Computed values

Within r2SCAN+D3(BJ), NaBH4 (sodium tetrahydroborate) [Cmcm] (remark: doubtful: it includes the strain energy of another functional's geometry) is found to have a ΔHf of -0.4 eV/atom. In the lab, NaBH4 (Fm-3m) shows a formation enthalpy of -188.6 kJ/mol (298 K).
Within r2SCAN meta-GGA, CoNiCu [P3m1] (remark: doubtful: it includes the strain energy of another functional's geometry) is found to have a ΔHf of 0.1 eV/atom.
LiAsBr4 [C2/m] was studied in DFT-LDA, where its ΔHf equals -1.1 eV/atom.
Within DFT (PBE), Rb2CuBiCl6 [P-3m1] (remark: doubtful: it includes the strain energy of another functional's geometry) is found to have a ΔHf of -1.3 eV/atom.
Ag2Cu2PCl [P4mm] was studied in DFT-LDA, where its ΔHf equals 0.0 eV/atom.
Within DFT-LDA, MgCdZn2O4 [Pm] (remark: doubtful: it includes the strain energy of another functional's geometry) is found to have a ΔHf of -1.8 eV/atom.
Cu2AuSn [F-43m] was studied in PET-MAD-S 1.6 (machine-learned potential), where its ΔHf equals 0.1 eV/atom.
PtSSe [P3m1] (P3m1 order with 12% unlike pairs) was studied in rev-vdW-DF2 (remark: doubtful: it includes the strain energy of another functional's geometry), where its ΔHf equals -0.4 eV/atom.
Cd7HgTe8 [Cm] was studied in PBEsol+D3 (remark: doubtful: it includes the strain energy of another functional's geometry), where its ΔHf equals -0.2 eV/atom.
Hf2Zr2TiN5 [R-3m] was studied in rev-vdW-DF2 (remark: doubtful: it includes the strain energy of another functional's geometry), where its ΔHf equals -1.9 eV/atom.
Within PET-OMat-S (machine-learned potential), YHg [R-3m] is found to have a ΔHf of -0.4 eV/atom.
LiAgClBr [P4/mmm] was studied in DFT (PBE), where its ΔHf equals -1.0 eV/atom.
Within PET-OMat-S (machine-learned potential), Ba2AlTaSe6 [P4/mmm] is found to have a ΔHf of -1.2 eV/atom.
Within DFT (PBEsol), Mg3ZnSe4 [Pm-3m] is found to have a ΔHf of -1.1 eV/atom.
Within DFT (PBE), RuPtNi2Al8 [C2] is found to have a ΔHf of -0.5 eV/atom.
Within PW91, TiMoN2 [P3m1] (remark: doubtful: it includes the strain energy of another functional's geometry) is found to have a ΔHf of -1.1 eV/atom.